Calculated properties

tetragonal K₂SbNbO₆ in P4/mmm | GGA-PBEsol | lowest optical phonon at the zone centre (negative if imaginary) -150.3 cm⁻¹
tetragonal PbCdGeTe₄ in I4̄ | PET-MAD-S 1.6 (machine-learned potential) | lowest optical phonon at the zone centre (negative if imaginary) 22.45 cm⁻¹